Calculated properties

Crystal; Space group; System; Functional; Remark; ΔEf [eV]
TlBiSe2; R-3m; Bi_Tl[0], 28-atom host supercell, chemical potentials taken from the elemental phases; PBE; doubtful: it includes the strain energy of another functional's geometry; 0.84
AgAl6; C2/m; Al_Ag[0], 28-atom supercell, Al-rich conditions; PBEsol; doubtful; -0.13
CdPbSSe; R3m; V_S[0], 28-atom host supercell, chemical potentials taken from the elemental phases; AM05; -; 2.23
InNa3O2; Pmmm; V_In[0], 24-atom host supercell, chemical potentials taken from the elemental phases; r²SCAN; -; 0.73
Hf2InC MAX phase; -; Hf_In[0], 32-atom host supercell, chemical potentials taken from the elemental phases; PBEsol; -; 1.61
Si6Ge5Sn; P3m1; V_Si[0] (site 2 of 6), 36-atom host supercell, chemical potentials taken from the elemental phases; PBEsol; doubtful: it includes the strain energy of another functional's geometry; -0.55
2H-MoS2; P6_3/mmc; S_i[0], 24-atom supercell, S-rich conditions; PBE+D3(BJ); -; 2.74
Ti2InN3; P-3m1; neutral N vacancy (next to 6 Ti), 24-atom cell, from the pure elements; PET-OMat-S (machine-learned potential); -; 4.01
ZnSiAsSb; R3m; V_As[0], 28-atom host supercell, chemical potentials taken from the elemental phases; PBEsol; -; 2.06
FeNiB2; Amm2; neutral B vacancy (site 1 of 2), 24-atom cell, from the pure elements; PET-OMat-S (machine-learned potential); -; 0.95
matlockite-type BiOBr; -; V_Bi[0], 24-atom host supercell, chemical potentials taken from the elemental phases; MACE-MPA-0 (machine-learned potential); doubtful: it includes the strain energy of another functional's geometry; 5.23
ZrPt3Si4; Pm; V_Pt[0] (site 1 of 3), 32-atom host supercell, chemical potentials taken from the elemental phases; optB86b-vdW; doubtful: it includes the strain energy of another functional's geometry; 1.46
In3P2Sb; P3m1; Sb_P[0] (site 2 of 2), 24-atom host supercell, chemical potentials taken from the elemental phases; PBEsol; doubtful; 0.35
MgCd3O4; P-43m; neutral H interstitial, 32-atom cell, from the pure elements; SevenNet-0+D3(BJ) (machine-learned potential); -; -0.26
HfNbS4; P-3m1; neutral Hf-on-Nb antisite, 24-atom cell, from the pure elements; r²SCAN+D3(BJ); -; -1.86
BiSb3Se3Te3; P1; neutral Te vacancy (site 3 of 3), 30-atom cell, from the pure elements; LAK; doubtful: it includes the strain energy of another functional's geometry; 0.78
Nb8CN7; P-3m1; B_i[0], 32-atom host supercell, chemical potentials taken from the elemental phases; PW91; doubtful: it includes the strain energy of another functional's geometry; 5.41
L10 PtFe; -; V_Pt[0], 32-atom supercell, Pt-rich conditions; PBEsol; not the ground state; 2.50
orthorhombic FeS2; -; V_Fe[0], 48-atom supercell, Fe-rich conditions; PET-OMat-S (machine-learned potential); -; 2.34
La2CrAlO6; R-3; V_Al[0], 40-atom host supercell, chemical potentials taken from the elemental phases; WC; doubtful: it includes the strain energy of another functional's geometry; 7.17
ordered PtS0.5Se1.5; Pm; V_S[0], 24-atom host supercell, chemical potentials taken from the elemental phases; PBE+D3(BJ); -; 2.08
Mn2FeSi; Fm-3m; Mn_Si[0], 32-atom host supercell, chemical potentials taken from the elemental phases; PBEsol; "not the ground state; doubtful"; 1.61
Ti6AgAu; Fm-3m; Ag_Ti[0], 32-atom host supercell, chemical potentials taken from the elemental phases; PET-OMat-S (machine-learned potential); -; 0.38
CuPt-type In0.5Ga0.5As; -; V_In[0], 28-atom host supercell, chemical potentials taken from the elemental phases; r²SCAN; doubtful; 3.47
BaMg2Zn2Si3; P-4m2; neutral Si vacancy (5-fold site), 32-atom cell, from the pure elements; AM05; doubtful: it includes the strain energy of another functional's geometry; 1.31
Ca2ZnN2; I4/mmm; Zn_Ca[0], 25-atom host supercell, chemical potentials taken from the elemental phases; TPSS; doubtful: it includes the strain energy of another functional's geometry; 2.87
half-Heusler HfPdSn; -; Pd_Sn[0], 24-atom host supercell, chemical potentials taken from the elemental phases; PBE; doubtful: it includes the strain energy of another functional's geometry; 1.90
Sc2InN3; P-3m1; V_Sc[0] (site 1 of 2), 36-atom host supercell, chemical potentials taken from the elemental phases; PET-OMat-S (machine-learned potential); -; 8.65
NbWSe2Te2; P3m1; Te_Se[0] (next to 3 Nb), 24-atom host supercell, chemical potentials taken from the elemental phases; PBEsol; doubtful: it includes the strain energy of another functional's geometry; 0.91
Sr2Ta2O7; Fd-3m; V_O[0] (next to 4 Sr), 44-atom host supercell, chemical potentials taken from the elemental phases; PBEsol; doubtful: it includes the strain energy of another functional's geometry; 5.48
ordered W0.6Mo0.4N; Cm; V_Mo[0] (site 1 of 2), 30-atom host supercell, chemical potentials taken from the elemental phases; r²SCAN; -; -1.65
Pb2CdS2Se; P3m1; Se_S[0] (next to 3 Cd and 3 Pb), 24-atom host supercell, chemical potentials taken from the elemental phases; PET-MAD-S 1.6 (machine-learned potential); -; 0.09